Relaxed structures from a DFT study of Ti on Ge's site at the 90° Shockley partial in Ge (Fd-3m)

They can include metastable forms and reference structures, such as a clean host or a free molecule. Learned potentials proposed many of the starting structures, and made any amorphous part.

The defect in the dipole's cell (Ge575Ti, charge -2), relaxed in r2SCAN:
576
Lattice="19.6666 -19.7399 -0.006 21.9507 19.7399 -0.0039 0 0 16.0607" pbc="T T T"
Ge 17.19 -13.551 0.034
Ge 24.105 -13.556 0.036
Ge 19.5 -12.73 0.029
Ge 26.373 -12.688 0.031
Ge 12.457 -10.273 0.023
Ge 19.467 -10.268 -0.005
Ge 14.797 -9.44 -0.004
Ge 7.797 -6.935 0.04
Ge 10.13 -6.029 0.04
Ge 32.094 3.536 0.038
Ge 32.082 6.058 0.026
Ge 34.413 6.964 0.032
Ge 27.416 9.459 -0.005
Ge 22.744 10.286 -0.005
Ge 29.753 10.302 0.019
Ge 15.829 12.704 0.028
Ge 22.707 12.749 0.027
Ge 18.099 13.569 0.026
Ge 25.018 13.573 0.035
Ge 21.93 -16.852 0.079
Ge 17.293 -16.012 0.063
Ge 10.118 -3.508 0.056
Ge 33.224 -3.059 0.059
Ge 5.272 -2.864 0.089
Ge 39.642 -0.408 0.127
Ge 36.941 2.887 0.069
Ge 9.033 3.019 0.108
Ge 4.535 3.73 0.086
Ge 17.999 16.02 0.071
Ge 24.916 16.034 0.07
Ge 20.269 16.866 0.072
Ge 4.921 -0.403 0.221
Ge 2.567 0.425 0.157
Ge 37.306 0.428 0.167
Ge 32.875 -0.668 0.349
Ge 9.488 0.637 0.498
Ge 30.626 -0.556 1.359
Ge 11.844 0.651 1.545
Ge 16.463 -0.408 1.803
Ge 27.541 -6.159 1.938
Ge 20.794 -3.692 1.928
Ge 27.614 -3.713 1.914
Ge 13.732 -3.623 1.912
Ge 16.137 -2.857 1.913
Ge 23.132 -2.851 1.929
Ge 29.911 -2.908 1.917
Ge 23.5 -0.405 1.896
Ge 18.825 0.416 1.864
Ge 25.92 0.376 1.926
Ge 26.13 2.847 1.937
Ge 19.11 2.869 1.912
Ge 12.305 3.035 1.878
Ge 21.445 3.708 1.926
Ge 14.616 3.752 1.898
Ge 14.678 6.192 1.935
Ge 10.121 7.098 1.949
Ge 13.68 -13.572 2.047
Ge 20.662 -13.558 2.043
Ge 16.002 -12.734 2.036
Ge 22.956 -12.727 2.038
Ge 15.977 -10.261 2.007
Ge 22.921 -10.27 2.001
Ge 29.774 -10.228 1.951
Ge 11.291 -9.409 2.031
Ge 18.305 -9.445 1.998
Ge 25.213 -9.424 1.992
Ge 32.072 -7.071 1.955
Ge 18.341 -6.98 1.964
Ge 25.24 -6.976 1.96
Ge 11.304 -6.901 2.036
Ge 20.672 -6.155 1.96
Ge 34.349 -6.236 2.038
Ge 13.665 -6.106 1.965
Ge 28.532 3.62 1.956
Ge 28.562 6.113 1.964
Ge 21.55 6.171 1.956
Ge 7.85 6.252 2.05
Ge 30.914 6.937 2.024
Ge 16.978 7.001 1.955
Ge 23.882 6.994 1.965
Ge 16.997 9.447 1.989
Ge 30.922 9.443 2.025
Ge 23.91 9.461 1.996
Ge 12.426 10.25 1.958
Ge 19.288 10.289 1.996
Ge 26.238 10.283 2.006
Ge 19.245 12.745 2.032
Ge 26.21 12.757 2.037
Ge 21.539 13.575 2.039
Ge 18.473 -16.844 2.083
Ge 20.765 -16.016 2.08
Ge 6.584 -6.139 2.054
Ge 34.284 -3.807 2.1
Ge 6.506 -3.665 2.086
Ge 36.515 -2.884 2.078
Ge 8.824 -2.76 2.1
Ge 40.723 0.429 2.149
Ge 33.399 2.785 2.061
Ge 5.681 2.897 2.104
Ge 35.705 3.693 2.062
Ge 7.907 3.821 2.104
Ge 21.431 16.032 2.077
Ge 23.722 16.862 2.084
Ge 1.454 -0.414 2.161
Ge 36.22 -0.422 2.189
Ge 6.033 0.443 2.25
Ge 33.877 0.34 2.319
Ge 8.412 -0.317 2.442
Ge 12.941 -0.303 3.618
Ti 29.816 0.244 3.594
Ge 15.339 0.425 3.789
Ge 30.922 -6.287 3.949
Ge 30.92 -3.877 3.939
Ge 17.289 -3.69 3.925
Ge 24.236 -3.695 3.939
Ge 19.651 -2.868 3.927
Ge 26.55 -2.862 3.93
Ge 12.565 -2.754 3.912
Ge 27.19 -0.476 3.918
Ge 19.95 -0.415 3.872
Ge 22.307 0.423 3.873
Ge 15.675 2.872 3.897
Ge 22.585 2.88 3.926
Ge 17.993 3.699 3.921
Ge 24.949 3.697 3.928
Ge 11.256 3.924 3.908
Ge 11.262 6.326 3.945
Ge 13.575 7.036 3.945
Ge 19.493 -12.736 4.045
Ge 26.371 -12.692 4.046
Ge 12.468 -10.256 4.038
Ge 19.461 -10.274 4.011
Ge 26.336 -10.258 4.004
Ge 14.804 -9.431 4.011
Ge 21.773 -9.447 4.004
Ge 28.626 -9.444 3.96
Ge 14.831 -6.951 3.977
Ge 21.807 -6.987 3.971
Ge 28.619 -7.026 3.951
Ge 17.184 -6.155 3.967
Ge 24.118 -6.151 3.967
Ge 29.745 2.78 3.972
Ge 32.128 3.603 4.041
Ge 32.112 6.099 4.033
Ge 18.095 6.158 3.956
Ge 25.04 6.166 3.966
Ge 20.406 6.996 3.966
Ge 27.393 6.971 3.972
Ge 34.43 6.99 4.046
Ge 13.574 9.455 3.962
Ge 20.434 9.457 3.998
Ge 27.418 9.457 4.007
Ge 15.863 10.271 4.001
Ge 22.745 10.285 4.007
Ge 29.756 10.297 4.035
Ge 15.824 12.706 4.042
Ge 22.707 12.748 4.04
Ge 18.092 13.575 4.044
Ge 25.019 13.572 4.048
Ge 21.929 -16.854 4.095
Ge 17.276 -16.02 4.083
Ge 17.181 -13.558 4.05
Ge 24.102 -13.56 4.051
Ge 7.799 -6.938 4.057
Ge 10.131 -6.03 4.056
Ge 10.121 -3.509 4.072
Ge 5.272 -2.864 4.105
Ge 33.112 -2.912 4.066
Ge 36.918 2.88 4.088
Ge 9.034 3.02 4.123
Ge 4.534 3.728 4.102
Ge 17.99 16.028 4.086
Ge 24.916 16.034 4.084
Ge 20.262 16.869 4.092
Ge 32.407 -0.524 4.152
Ge 4.921 -0.404 4.237
Ge 39.606 -0.409 4.167
Ge 2.567 0.423 4.175
Ge 37.247 0.416 4.217
Ge 9.493 0.637 4.513
Ge 11.85 0.653 5.557
Ge 29.824 -0.729 5.795
Ge 16.462 -0.408 5.817
Ge 25.794 0.386 5.791
Ge 27.553 -3.803 5.944
Ge 20.778 -3.698 5.94
Ge 13.732 -3.623 5.927
Ge 16.137 -2.857 5.926
Ge 23.111 -2.858 5.934
Ge 23.423 -0.405 5.874
Ge 18.823 0.415 5.873
Ge 26.099 2.848 5.924
Ge 19.108 2.868 5.925
Ge 12.307 3.036 5.892
Ge 21.442 3.707 5.933
Ge 28.494 3.66 5.918
Ge 14.619 3.752 5.911
Ge 14.679 6.192 5.947
Ge 15.968 -10.271 6.023
Ge 22.907 -10.287 6.017
Ge 29.772 -10.23 5.964
Ge 18.298 -9.453 6.014
Ge 25.197 -9.452 6.01
Ge 11.29 -9.411 6.048
Ge 32.071 -7.085 5.953
Ge 18.334 -6.986 5.979
Ge 25.208 -7.013 5.981
Ge 20.664 -6.161 5.974
Ge 27.506 -6.228 5.969
Ge 34.328 -6.204 6.028
Ge 13.665 -6.107 5.98
Ge 29.873 -3.128 6.004
Ge 28.548 6.138 5.986
Ge 21.549 6.17 5.968
Ge 30.912 6.928 6.037
Ge 16.979 6.999 5.968
Ge 23.88 6.996 5.975
Ge 10.121 7.096 5.964
Ge 16.997 9.445 6
Ge 30.922 9.437 6.045
Ge 23.909 9.462 6.009
Ge 12.427 10.239 5.966
Ge 19.288 10.289 6.009
Ge 26.238 10.284 6.017
Ge 19.245 12.745 6.044
Ge 26.211 12.758 6.049
Ge 18.469 -16.849 6.096
Ge 20.761 -16.021 6.094
Ge 13.662 -13.588 6.062
Ge 20.656 -13.565 6.058
Ge 15.988 -12.747 6.053
Ge 22.949 -12.739 6.054
Ge 11.304 -6.902 6.053
Ge 6.585 -6.139 6.069
Ge 34.251 -3.76 6.057
Ge 6.508 -3.665 6.1
Ge 36.489 -2.873 6.085
Ge 8.826 -2.76 6.114
Ge 33.349 2.778 6.076
Ge 5.682 2.895 6.119
Ge 35.675 3.672 6.085
Ge 7.908 3.82 6.119
Ge 7.849 6.25 6.064
Ge 21.539 13.574 6.052
Ge 21.43 16.031 6.089
Ge 23.722 16.861 6.098
Ge 1.452 -0.416 6.178
Ge 36.006 -0.435 6.183
Ge 33.539 0.286 6.216
Ge 40.721 0.427 6.164
Ge 6.036 0.442 6.264
Ge 8.416 -0.318 6.456
Ge 12.941 -0.302 7.633
Ge 29.047 0.33 7.83
Ge 15.339 0.426 7.804
Ge 17.282 -3.695 7.941
Ge 19.644 -2.872 7.943
Ge 26.506 -2.887 7.938
Ge 12.565 -2.753 7.926
Ge 19.938 -0.416 7.888
Ge 26.712 -0.427 7.884
Ge 22.29 0.426 7.887
Ge 29.602 2.769 7.938
Ge 15.674 2.873 7.912
Ge 22.575 2.882 7.939
Ge 17.993 3.697 7.935
Ge 24.939 3.699 7.931
Ge 11.258 3.923 7.923
Ge 19.456 -10.279 8.027
Ge 26.334 -10.268 8.022
Ge 21.766 -9.454 8.02
Ge 28.626 -9.464 7.982
Ge 14.791 -9.448 8.026
Ge 28.623 -7.05 7.975
Ge 14.823 -6.962 7.992
Ge 21.793 -6.994 7.989
Ge 30.944 -6.371 7.978
Ge 17.177 -6.162 7.982
Ge 24.1 -6.16 7.984
Ge 30.957 -3.981 7.998
Ge 24.195 -3.703 7.954
Ge 18.095 6.155 7.969
Ge 25.036 6.17 7.978
Ge 11.263 6.325 7.96
Ge 13.577 7.034 7.959
Ge 20.406 6.995 7.979
Ge 27.384 6.989 7.991
Ge 13.575 9.453 7.975
Ge 20.433 9.457 8.011
Ge 27.413 9.47 8.025
Ge 15.86 10.28 8.004
Ge 22.745 10.285 8.02
Ge 15.816 12.72 8.034
Ge 21.929 -16.856 8.108
Ge 17.272 -16.025 8.095
Ge 17.176 -13.563 8.065
Ge 24.101 -13.564 8.067
Ge 19.488 -12.741 8.06
Ge 26.37 -12.7 8.063
Ge 12.45 -10.282 8.055
Ge 7.799 -6.937 8.072
Ge 10.131 -6.029 8.071
Ge 10.121 -3.508 8.087
Ge 33.15 -3 8.112
Ge 5.274 -2.865 8.118
Ge 39.557 -0.413 8.148
Ge 36.912 2.876 8.096
Ge 9.036 3.019 8.138
Ge 32.066 3.51 8.068
Ge 4.533 3.725 8.117
Ge 32.065 6.04 8.059
Ge 34.399 6.951 8.063
Ge 29.754 10.299 8.051
Ge 22.708 12.747 8.053
Ge 18.088 13.576 8.052
Ge 25.019 13.572 8.061
Ge 17.982 16.03 8.089
Ge 24.918 16.032 8.096
Ge 20.254 16.869 8.097
Ge 2.572 0.422 8.186
Ge 37.171 0.405 8.174
Ge 4.925 -0.405 8.251
Ge 32.628 -0.617 8.434
Ge 9.495 0.637 8.529
Ge 30.325 -0.674 9.583
Ge 11.851 0.652 9.574
Ge 16.459 -0.408 9.835
Ge 27.572 -3.76 9.945
Ge 13.73 -3.625 9.943
Ge 29.883 -3.055 9.944
Ge 16.134 -2.858 9.943
Ge 23.341 -0.405 9.925
Ge 18.82 0.415 9.895
Ge 25.668 0.434 9.904
Ge 19.106 2.869 9.942
Ge 12.308 3.036 9.908
Ge 14.62 3.752 9.929
Ge 15.967 -10.272 10.038
Ge 22.912 -10.281 10.032
Ge 29.776 -10.24 9.986
Ge 18.296 -9.454 10.03
Ge 25.204 -9.441 10.024
Ge 32.091 -7.115 9.99
Ge 18.328 -6.989 9.996
Ge 25.221 -6.997 9.992
Ge 20.657 -6.164 9.993
Ge 27.522 -6.198 9.974
Ge 13.662 -6.109 9.996
Ge 20.765 -3.702 9.961
Ge 23.093 -2.862 9.959
Ge 26.059 2.879 9.955
Ge 21.439 3.709 9.951
Ge 28.462 3.657 9.951
Ge 28.536 6.139 9.998
Ge 14.68 6.193 9.964
Ge 21.547 6.171 9.984
Ge 16.98 6.999 9.978
Ge 23.877 6.996 9.99
Ge 10.123 7.088 9.982
Ge 16.997 9.446 10.005
Ge 23.907 9.463 10.024
Ge 12.435 10.216 9.993
Ge 19.288 10.287 10.022
Ge 26.234 10.291 10.035
Ge 18.468 -16.849 10.106
Ge 20.761 -16.02 10.107
Ge 13.664 -13.586 10.078
Ge 20.657 -13.564 10.072
Ge 15.99 -12.745 10.067
Ge 22.951 -12.735 10.068
Ge 11.286 -9.416 10.063
Ge 11.302 -6.905 10.068
Ge 34.352 -6.241 10.054
Ge 6.584 -6.138 10.084
Ge 34.291 -3.808 10.099
Ge 6.508 -3.664 10.115
Ge 36.514 -2.884 10.109
Ge 8.826 -2.76 10.129
Ge 40.701 0.424 10.148
Ge 33.371 2.779 10.105
Ge 5.682 2.894 10.133
Ge 35.691 3.679 10.097
Ge 7.909 3.817 10.135
Ge 7.85 6.247 10.081
Ge 30.9 6.924 10.058
Ge 30.918 9.435 10.06
Ge 19.244 12.744 10.053
Ge 26.208 12.762 10.066
Ge 21.538 13.573 10.063
Ge 21.43 16.031 10.096
Ge 23.721 16.86 10.107
Ge 1.44 -0.417 10.174
Ge 36.126 -0.432 10.244
Ge 6.038 0.442 10.278
Ge 33.738 0.324 10.378
Ge 8.417 -0.317 10.472
Ge 29.267 0.329 11.628
Ge 12.943 -0.302 11.652
Ge 26.872 -0.413 11.832
Ge 15.342 0.425 11.825
Ge 26.537 -2.863 11.944
Ge 12.565 -2.754 11.943
Ge 19.917 -0.415 11.923
Ge 22.258 0.433 11.94
Ge 29.644 2.78 11.936
Ge 15.676 2.873 11.93
Ge 11.258 3.92 11.94
Ge 19.462 -10.273 12.041
Ge 26.338 -10.261 12.035
Ge 28.628 -9.451 11.993
Ge 14.793 -9.445 12.042
Ge 21.773 -9.445 12.035
Ge 14.822 -6.961 12.008
Ge 21.804 -6.985 12.003
Ge 28.628 -7.033 11.984
Ge 30.943 -6.331 11.978
Ge 17.175 -6.161 11.999
Ge 24.114 -6.147 11.995
Ge 30.951 -3.93 11.963
Ge 17.279 -3.695 11.96
Ge 24.218 -3.688 11.965
Ge 19.637 -2.871 11.966
Ge 22.563 2.887 11.964
Ge 17.995 3.699 11.954
Ge 24.922 3.714 11.97
Ge 18.095 6.16 11.986
Ge 25.028 6.18 12.001
Ge 11.264 6.321 11.979
Ge 13.579 7.028 11.982
Ge 20.407 6.994 11.998
Ge 27.378 6.989 12.008
Ge 13.58 9.446 12.004
Ge 20.433 9.456 12.027
Ge 27.41 9.47 12.04
Ge 15.871 10.258 12.022
Ge 22.745 10.282 12.038
Ge 21.93 -16.854 12.12
Ge 17.285 -16.017 12.109
Ge 17.184 -13.556 12.079
Ge 24.103 -13.56 12.081
Ge 19.495 -12.734 12.074
Ge 26.372 -12.694 12.077
Ge 12.453 -10.277 12.07
Ge 7.798 -6.936 12.087
Ge 10.13 -6.03 12.086
Ge 10.121 -3.509 12.102
Ge 33.174 -3.024 12.126
Ge 5.271 -2.864 12.132
Ge 36.929 2.882 12.114
Ge 32.09 3.53 12.085
Ge 4.534 3.727 12.13
Ge 32.075 6.054 12.075
Ge 34.407 6.958 12.078
Ge 29.752 10.3 12.066
Ge 15.838 12.689 12.054
Ge 22.706 12.746 12.068
Ge 18.101 13.568 12.07
Ge 25.017 13.573 12.078
Ge 18.005 16.021 12.109
Ge 24.915 16.034 12.111
Ge 20.273 16.866 12.114
Ge 39.62 -0.41 12.175
Ge 2.564 0.422 12.188
Ge 37.271 0.42 12.215
Ge 9.034 3.018 12.155
Ge 4.919 -0.404 12.259
Ge 32.718 -0.638 12.48
Ge 9.492 0.637 12.546
Ge 30.365 -0.649 13.519
Ge 11.848 0.651 13.59
Ge 29.918 -3.023 13.946
Ge 16.459 -0.408 13.86
Ge 23.422 -0.401 13.92
Ge 18.82 0.417 13.93
Ge 25.789 0.424 13.883
Ge 12.307 3.034 13.925
Ge 14.619 3.75 13.946
Ge 22.919 -10.273 14.046
Ge 29.775 -10.231 13.999
Ge 18.302 -9.448 14.044
Ge 25.211 -9.43 14.038
Ge 32.081 -7.082 14.002
Ge 18.336 -6.983 14.01
Ge 25.233 -6.984 14.006
Ge 20.666 -6.157 14.006
Ge 27.534 -6.178 13.986
Ge 13.663 -6.108 14.012
Ge 20.78 -3.695 13.973
Ge 27.602 -3.736 13.955
Ge 13.73 -3.624 13.96
Ge 16.134 -2.857 13.962
Ge 23.114 -2.853 13.97
Ge 19.107 2.871 13.964
Ge 26.087 2.877 13.963
Ge 21.442 3.708 13.982
Ge 28.484 3.652 13.958
Ge 28.546 6.135 14.003
Ge 14.681 6.189 13.985
Ge 21.547 6.172 14.006
Ge 16.98 7 14
Ge 23.878 6.994 14.019
Ge 10.122 7.095 13.996
Ge 16.998 9.445 14.032
Ge 23.907 9.462 14.045
Ge 12.429 10.241 14.006
Ge 19.29 10.286 14.04
Ge 18.48 -16.843 14.122
Ge 20.77 -16.014 14.122
Ge 13.674 -13.577 14.093
Ge 20.664 -13.558 14.087
Ge 15.998 -12.738 14.082
Ge 22.957 -12.728 14.083
Ge 15.973 -10.266 14.053
Ge 11.288 -9.413 14.078
Ge 11.302 -6.903 14.083
Ge 34.365 -6.267 14.061
Ge 6.582 -6.137 14.099
Ge 34.319 -3.846 14.102
Ge 6.504 -3.663 14.129
Ge 36.529 -2.889 14.119
Ge 8.823 -2.76 14.144
Ge 33.389 2.789 14.123
Ge 5.679 2.896 14.148
Ge 35.706 3.688 14.113
Ge 7.906 3.82 14.149
Ge 7.849 6.251 14.096
Ge 30.906 6.93 14.073
Ge 30.919 9.439 14.074
Ge 26.235 10.286 14.054
Ge 19.249 12.741 14.074
Ge 26.207 12.76 14.083
Ge 21.542 13.572 14.082
Ge 21.435 16.029 14.119
Ge 23.726 16.861 14.127
Ge 1.465 -0.414 14.196
Ge 36.192 -0.429 14.246
Ge 40.742 0.432 14.174
Ge 6.028 0.442 14.291
Ge 33.834 0.344 14.374
Ge 8.409 -0.318 14.486
Ge 29.33 0.328 15.593
Ge 12.936 -0.303 15.668
Ge 15.332 0.425 15.841
Ge 19.968 -0.414 15.936
Ge 26.933 -0.406 15.866
Ge 29.655 2.781 15.95
Ge 15.674 2.871 15.947
Ge 26.341 -10.253 16.05
Ge 21.778 -9.44 16.049
Ge 28.631 -9.439 16.007
Ge 14.827 -6.957 16.023
Ge 21.812 -6.98 16.017
Ge 28.635 -7.019 15.998
Ge 30.942 -6.288 15.998
Ge 17.182 -6.157 16.014
Ge 24.122 -6.139 16.009
Ge 30.961 -3.875 15.998
Ge 17.29 -3.691 15.974
Ge 24.235 -3.679 15.978
Ge 19.654 -2.867 15.98
Ge 26.555 -2.851 15.956
Ge 12.562 -2.754 15.958
Ge 22.339 0.421 15.956
Ge 22.592 2.879 15.983
Ge 17.991 3.7 15.972
Ge 24.959 3.687 15.998
Ge 11.256 3.923 15.955
Ge 18.094 6.159 16.004
Ge 25.043 6.161 16.02
Ge 11.262 6.325 15.992
Ge 13.575 7.037 15.994
Ge 20.405 6.997 16.015
Ge 27.393 6.971 16.026
Ge 13.575 9.458 16.015
Ge 20.433 9.458 16.046
Ge 15.866 10.27 16.046
